Simulation summary

When an ordered monolayer of the phosphonic acid C18H39O3P (R-PO(OH)2 → RPO3H* + ½ H2, R = octadecyl) on bare Cu(111) substrate (4.55 molecules/nm², 1 per cell) is calculated with rev-vdW-DF2, the total number of gauche linkages in the tails is 0 per cell, the average number of bonds to the surface is 2 per molecule and the average adsorbate–substrate bond length d(O–Cu) is 2.06 Å.